Calculated properties

monoclinic GaB4P5 [Cm, No. 8] by PET-MAD-S 1.6 (machine-learned potential) → volume 13.1 A^3/atom